Simulation summary

Calculations on one Cl atom replacing one O atom in a-InGaZnO₄ at a reduced density of 5.24 g/cm³ (at an O site with original bond lengths of 1.81 and 1.86 Å (Ga–O) and 2.00 Å (Zn–O)) with r2SCAN (remark: a learned potential made the glass; not checked against measurements; one site in one model; the ion has left its site, so it's more like an interstitial near a neutral vacancy) yield a trap depth E_c − E_t (+1/−1) of -0.69 eV.